First-principles data

formula  space group  theory  result
Hf2Zn2Al  Cmmm  DFT-r2SCAN  DOS at EF 0.45 per eV per atom
Li2PtGa  F-43m  DFT-r2SCAN  abs. cross section per particle volume (small sphere in water, 400–700 nm) 34 μm²/μm³; abs. cross section per particle volume (small sphere in water, 700–1350 nm) 2.2 μm²/μm³